DFT results

[PBEsol] scandium trialuminide (Al₃Sc) (Pm3̄m, #221), random substitution of scandium by molybdenum, Sc-site fraction 23%, overall site fraction 5.8/100: typical Mo–Mo nearest-neighbor distance = 4.37 angstrom, typical shortest Mo–Sc distance for each Mo atom = 3.86 angstrom, typical shortest Mo–Al distance for each Mo atom = 2.68 angstrom, typical Sc–Sc nearest-neighbor distance = 4.00 angstrom, typical shortest Sc–Al distance for each Sc atom = 2.84 angstrom, typical Al–Al nearest-neighbor distance = 2.81 angstrom
[HSE06 on r²SCAN geometries] a-In–Ga–Zn–O with cation ratio In:Ga:Zn = 3:2:1, O atom (bonded to 2 Ga and 2 Zn; 3.91 Å from the defect) at an O vacancy with one H 2.3 Å away (charge -1; as H on metal; the missing O was bonded to 2 In and 2 Ga; the metals nearest to the vacant site are In at 1.8 Å, Ga at 2.2 Å, In at 2.4 Å, Ga at 2.4 Å and In at 2.8 Å) (remark: such values missed their lab check; a learned potential made the glass; metals trap two of the electrons, and in HSE06 such forms are almost never as stable as charge +1): C_Q(¹⁷O) = 2.33 MHz